BiSbTe$_{3}$, nanosheet, +1.5% in-plane biaxial strain by DFT (PBEsol) -> electron affinity 4.63 eV
Hf$_{2}$TiS$_{6}$, nanosheet, -1.5% in-plane biaxial strain by DFT (PBE) -> electron affinity 5.78 eV
SnPtSe$_{4}$, nanosheet, same cell size and shape as SnPtS$_{4}$ by DFT (PBEsol) -> electron affinity 4.59 eV
GeSSe, nanosheet by rSCAN (remark: doubtful) -> electron affinity 5.91 eV